Calculated properties

r2SCAN+rVV10 gives HfSnBi in P4/nmm an imaginary part of the interband dielectric function at 0.5 eV of 27, an imaginary part of the interband dielectric function at 0.75 eV of 25, an imaginary part of the interband dielectric function at 1 eV of 21, an imaginary part of the interband dielectric function at 1.25 eV of 15, an imaginary part of the interband dielectric function at 1.5 eV of 16 and an imaginary part of the interband dielectric function at 2 eV of 19. r2SCAN+rVV10 predicts that IrRb2CsCl6 in Pmmn, orthorhombic has a principal EFG component V_zz at the Cs site of 5.21 ×10²¹ V/m², an EFG asymmetry parameter η at the Cs site of 0.75, a magnitude of the Cs quadrupole coupling constant of 0.432 MHz, a frequency of the uppermost Cs NQR line of 0.087 MHz, a principal EFG component V_zz at the Rb site of 3.04 ×10²¹ V/m² and an EFG asymmetry parameter η at the Rb site of 0.45. DFT-r2SCAN gives Al2Ti6O in P-3m1, trigonal an average interband ε₂ between 800 and 2500 nm of 39. r2SCAN shifted to the HSE06 gap gives TlPrMo2O8 in P4/nnc (remark: 4f levels left out) a lowest photon energy with direct absorption coefficient α_dir ≥ 1 μm⁻¹ of 4.71 eV, a theoretical absorption onset relative to the band gap of 0.08 eV, a lowest photon energy with direct absorption coefficient α_dir ≥ 10 μm⁻¹ of 5.01 eV, a direct absorption coefficient at 589 nm of 0.00 per μm and an ideal solar cell efficiency η (thickness L = 0.5 μm, direct absorption) of 0.0 %. DFT-HSE06 gives In6Ca2BaO12 in P-6, hexagonal a theoretical energy band gap of 3.61 eV. r2SCAN+rVV10 gives C16H15N2O3P in P-1, triclinic a ΔE_hull of 192 meV atom⁻¹, a cohesive energy (E_coh) of 5.12 eV atom⁻¹ and a mass per unit volume of 1.49 g/cc. DFT-r2SCAN predicts that Ru2NiHf3 in P4/mmm, tetragonal has a hafnium 5d density of states at the Fermi energy per eV per hafnium atom of 0.37, a nickel 3d density of states at the Fermi energy per eV per nickel atom of 0.39 and a ruthenium 4d density of states at the Fermi energy per eV per ruthenium atom of 0.18. DFT-r2SCAN predicts that Mg4Cu11O15 in Pm, monoclinic has an effective mass m_n* for electrons 29° away from [101] of 6.4 m₀, an effective electron mass in the b direction of 23 m₀ and an effective mass of electrons in the [10−1] direction of 41 m₀. DFT-r2SCAN gives AlNaH2 in Pm, monoclinic a splitting of the top two valence bands of 2.14 eV. DFT-r2SCAN gives EuYIn2 in P4/mmm a σ_abs/V for a small spherical nanoparticle in water at λ = 400–700 nm of 16 μm²/μm³ and a σ_abs/V for a small spherical nanoparticle in water at λ = 700–1350 nm of 5.0 μm²/μm³. DFT-HSE06 gives C13H7ClN2O2 in P-1, triclinic a theoretical smallest valence-to-conduction band separation at the same k-point of 3.46 eV and a theoretical band-gap energy (incl. SOC) of 3.46 eV. DFT-r2SCAN predicts that MgAg3Ga7 in P3m1 has an unscreened plasma frequency of 6.58 eV, a square root of the mean-square Fermi velocity of 9.36 ×10⁵ m/s, a resistivity–mean free path product (ρλ) of 11.3 ×10⁻¹⁶ Ω m², a minimum plasma frequency of 5.28 eV, a plasma frequency along the direction where it is highest of 7.14 eV and a resistivity–mean free path product along the best axis of 9.88 ×10⁻¹⁶ Ω m².